r2SCAN+rVV10 gives monoclinic Ga2Te5 (C2/m) a volume of 32.0 Å³/atom.

CHGNet 0.3.0 (machine-learned potential) predicts that antiperovskite Ca3SnO (Pm-3m) (-3% uniaxial strain along [111]) has a lowest optical phonon at the zone centre (negative if imaginary) of -193.0 cm⁻¹.

SCAN predicts that LiAu (P4/mmm) (3 + 3 superlattice) has a density of states within about 0.4 eV of the Fermi level of 0.251 states/eV per atom.

HISS predicts that tetragonal NiPt2W (I4/mmm) (same cell size and shape as TaPt2Ni) has a density of states within about 0.2 eV of the Fermi level of 0.359 states/eV per atom, a spin polarisation near the Fermi level of 32.01 % and a largest spin moment on one atom of 0.540 μB.

PBEsol gives tetragonal In4PAs2Sb (I-4) a shear modulus (Hill average) of 25.63 GPa, a Young's modulus (Hill average) of 66.41 GPa, an elastic constant C11 of 76.80 GPa, an elastic constant C12 of 42.82 GPa, an elastic constant C13 of 42.89 GPa and an elastic constant C33 of 76.45 GPa.

PET-OMAD-S (machine-learned potential) gives hexagonal SnCuNb (P63/mmc) a lowest optical phonon at the zone centre (negative if imaginary) of 51.21 cm⁻¹.

HISS+SOC predicts that Ca2Ge3O8 (C2/m) has a calculated band gap of 6.09 eV.

r2SCAN0 gives monoclinic Ag2Y2Se3S (Cm) (at a pressure of 2 GPa) a calculated band gap of 3.53 eV.

PBEsol gives tetragonal Li3PS4 (I-42m) (same cell size and shape as Li3PSe4) a lowest optical phonon at the zone centre (negative if imaginary) of 82.80 cm⁻¹, a mean electronic relative permittivity of 3.978, a long-wavelength refractive index (mean over directions) of 1.994 and a birefringence (extraordinary less ordinary index) of 0.040.

r²SCAN predicts that rhombohedral Zn3Be2SSe4 (R3m) has a mean electron effective mass of 0.20 m_e.

r²SCAN gives trigonal ZnRa2F6 (P-3m1) a static dielectric constant of 12.3.

HSE06 predicts that WGe2 (I4/mmm) (+0.5% uniaxial strain along [110]) has a calculated band gap of 0.00 eV.

r²SCAN predicts that triclinic Lu3LaS4TeSe (P1) has a volume of 28.9 Å³/atom.

r²SCAN predicts that orthorhombic Zn2SnBe2Se5 (Imm2) has a mean electron effective mass of 0.52 m_e.

LDA gives Heusler AlCu2Ti (+1.6% equibiaxial strain in (001), other strain components zero) (remark: without LO-TO splitting) a highest zone-center phonon frequency of 286 cm-1.

PBEsol gives SnSi3O8 (Pmmm) (remark: without LO-TO splitting) a highest zone-center phonon frequency of 939 cm-1.

HSE06 predicts that rhombohedral Sn2Si7C (R3m) (biaxially strained by -0.75% in the (0001) plane) has a volume of 20.3 Å³/atom.

MACE-MPA-0 (machine-learned potential) predicts that tetragonal GaZn2SrSi (I4mm) has a lowest optical phonon at the zone centre (negative if imaginary) of 59.67 cm⁻¹.

r²SCAN gives tetragonal GaAgHf4 (I422) a volume of 20.1 Å³/atom.

PET-OMAD-S+D3(BJ) (machine-learned potential) predicts that tetragonal MgCaSe2 (P4/mmm) (biaxially strained by -1% in the (100) plane) has a volume of 21.7 Å³/atom.

r²SCAN gives Hf2Si (I4/mcm) a density of states within about 0.2 eV of the Fermi level of 0.365 states/eV per atom.

PET-OMAD-S (machine-learned potential) predicts that hexagonal Al3AgSc3Ge2 (P-62m) has a shear modulus (Hill average) of 42.87 GPa, a Young's modulus (Hill average) of 111.3 GPa, an elastic constant C11 of 135.1 GPa, an elastic constant C12 of 71.41 GPa, an elastic constant C13 of 65.66 GPa and an elastic constant C33 of 154.4 GPa.

r²SCAN predicts that Cu2SnTe3 (Imm2) (+3% biaxial strain in the (010) plane, other dimensions held) has a density of states within about 0.2 eV of the Fermi level of 0.133 states/eV per atom, an energy relative to the unstrained cell of 18.07 meV/atom and a mean in-plane stress, positive in tension of 3.120 GPa.

PET-OMAD-S (machine-learned potential) gives rhombohedral Zn2PdBa (R-3m) (biaxially strained by +2.4% in the (0001) plane) a volume of 24.1 Å³/atom.

AM05 predicts that hexagonal AuSrAs (P-6m2) (remark: without LO-TO splitting) has a highest zone-center phonon frequency of 180 cm-1.

mBJ gives rhombohedral Na2B2ZrO6 (R-3m) a mean electron effective mass of 1.67 m_e.

LDA gives rhombohedral SnGaAlI6 (R3) (+1% [1-100] uniaxial strain) an energy relative to the unstrained cell of 0.254 meV/atom and a uniaxial stress, positive in tension of 0.226 GPa.

LDA predicts that Hf4S5Te3 (Pm) (-0.8% uniaxial strain along [100]) has a density of states within about 0.4 eV of the Fermi level of 0.157 states/eV per atom.

HSE06 gives tetragonal NiZr2Hf (P4/mmm) a formation energy of -0.14 eV/atom.

PET-OMat-S (machine-learned potential) predicts that monoclinic BiLaNa2Se4 (P2/m) has a bulk modulus of 34 GPa.

r2SCAN+D3(BJ) gives cubic AlSe (Fm-3m) a density of 4.479 g/cm³, a mean distance to the nearest neighbour of 2.698 Å, a lattice constant a of 5.396 Å and a shortest distance from Al to another atom of 2.698 Å.

HSE12s gives trigonal In3GaN3As (P3m1) a calculated band gap of 0.00 eV.